DFT results

At the r2SCAN level, Y$_4$AuO$_4$(PO$_4$)$_3$ in P1, No. 1 shows a mean atomic volume of 11.9 Å3/atom.
According to r2SCAN, PdSnSe in P2$_1$3, No. 198 has a formation energy from the elements of -0.51 eV atom⁻¹.
According to r2SCAN+DMFT at 600 K with a fixed double counting, paramagnetic, NaMnGe in P4/nmm, No. 129 (double counting: fixed, kelvin: 600) has a band gap of the paramagnetic state from DMFT of 0.0 eV, a largest long-time local moment (z component, paramagnetic DMFT) of 3.30 μB and a largest DMFT instantaneous local moment m$_{inst}$ along the spin quantisation axis of 3.53 μB.
According to r2SCAN, YCo$_3$Ni$_2$ in P6/mmm, No. 191 has a largest local moment of 1.87 μB, a μ_0M_s of 0.83 T, an absolute spin polarisation at the Fermi level of 65 % and an energy gain of the FM state over the most stable alternative spin configuration of 44 meV per magnetic atom.